crystal, space group, functional, average volume per atom [Å³ per atom]
ordered CsSnCl2.5I0.5, Amm2, mBEEF, 38.2